Simulation summary

## monoclinic intermetallic Pt6PdNi8 [C2/m, monoclinic], neutral Ni on the Pt site (Ni_Pt) (site 1 of 2), supercell of 30 atoms
DFT-r2SCAN results
mean density of states in a window of roughly ±0.4 eV centred on EF: 1.019 states/eV per atom
spin polarization around the Fermi energy: -63.12 %
total magnetic moment per cell: 18.98 Bohr magnetons
maximum spin magnetic moment on a single atom: 0.994 Bohr magnetons